Calculated properties

[r2SCAN+rVV10] HfF4(100), ligand transfer F* + AlCl(CH3)2 → CH3* + AlFCl(CH3), which hands CH3 to a top Hf atom (originally bonded to 6 F; already with 2 CH3 in place of as many F), 1.52 nm² cell: Bader atomic charge of the reacting fluorine atom in the transition-state structure = -0.84 e, Bader atomic charge of the reacting aluminum atom in the transition-state structure = 2.51 e, Bader atomic charge of the reacting carbon atom in the transition-state structure = -0.65 e